formula & system & functional & surface energy σ [J/m2] \\
\hline
chalcopyrite MgSiAs$_2$(110) surface & 8.4 Å slab & CHGNet 0.3.0+D3(BJ) (machine-learned potential) & 0.67 \\